| Compound | Space group | Method | Result |
|---|---|---|---|
| CaCoSi2 | P21/m | r2SCAN | mean Bader charge (Ca) 1.34 e; mean Bader charge (Co) -0.73 e; mean Bader charge (Si) -0.31 e |
| SrIn$_{2}$As$_{2}$ | P2/m, no. 10 | r2SCAN+rVV10 | mean Bader charge (Sr) 1.45 e; mean Bader charge (In) 0.55 e; mean Bader charge (As) -1.27 e |
| Er$_{2}$RuIn | P4/mmm, no. 123 | r2SCAN | mean Bader charge (Er) 1.38 e; mean Bader charge (Ru) -1.78 e; mean Bader charge (In) -0.98 e |
| KIn(C$_{2}$O$_{4}$)$_{2}$·4H$_{2}$O | I4$_{1}$/a, no. 88 | r2SCAN+rVV10 | mean Bader charge (K) 0.89 e; mean Bader charge (In) 2.09 e; mean Bader charge (H) 0.62 e; mean Bader charge (C) 1.75 e; mean Bader charge (O) -1.25 e |